Computed values

compound & case & method & remark & formation energy at the most stable site (charge +2) [eV] & formation energy at the most stable site (charge 0) [eV] \\
\hline
an O vacancy in amorphous InGaZnO4 (cooled at 3 K/ps) & 168-atom sample no. 3, Fermi level at the conduction band minimum, against ½O2 & HISS & a learned potential made the glass; not checked against measurements & 2.96 & 2.73 \\